Calculated properties

MoLuSrH7 in P3m1 by DFT-HSE06 → calculated E_g^dir 2.05 eV
Pb2GeTeSe2 in P3m1 by r2SCAN+rVV10 → mass density 7.53 g/cm3, energy relative to competing phases 38 meV per atom, cohesion energy 3.46 eV/atom
ZrBe2F8 in I-4 by DFT-HSE06 → calculated E_g^dir 8.12 eV
α-palladous chloride in Pnnm, temperature: 600, doping: 21 by a constant relaxation time in r2SCAN with spin-orbit coupling → Seebeck coefficient at 600 K and an electron concentration of 10²¹ cm⁻³ in the constant relaxation time approximation -144 μV/K, Seebeck coefficient at 600 K and a hole concentration of 10²¹ cm⁻³ in the constant relaxation time approximation 225 μV/K
BeRh2H2 in I4/mmm, element: H by PBEsol, harmonic → PBEsol frequency of the lowest zone-center optical mode (imaginary given as negative) 96 cm-1, highest zone-centre vibrational frequency in PBEsol neglecting LO–TO splitting 900 cm-1, PBEsol frequency of the softest cell-doubling mode (negative values denote imaginary modes) 65 cm-1, GGA-PBEsol frequency of the leading phonon instability (negative, 0 if absent) 0 cm-1, PBEsol highest phonon frequency ω_max 913 cm-1, average phonon wavenumber in GGA-PBEsol 393 cm-1
GaBi8B23S48 in P1 by r2SCAN+rVV10 → min. optical phonon freq. (Γ point) 10 cm-1, highest phonon frequency at Γ with the non-analytical term correction 984 cm-1
FePaC2 in Amm2 by DFT-r2SCAN → E_f -0.21 eV/atom
HfMoNi6 in P-6m2 by r2SCAN with spin-orbit coupling → average spin splitting at the Fermi level (r2SCAN) 21 meV
Hg7Sb2OF14 in P1 by DFT-r2SCAN → E_f -1.78 eV/atom
Na6O2(O2) in P-1 by r2SCAN+rVV10 → cell volume per atom 13.5 A^3/atom
Cd2SeCl2 in P-3m1 by r2SCAN+rVV10 → magnetic moment 0.00 μB/atom
NaBiCl4 (sodium tetrachlorobismuthate) in P-1 by r2SCAN+rVV10 (remark: without LO-TO splitting) → highest phonon wavenumber at q = 0 (without LO–TO splitting) 267 cm-1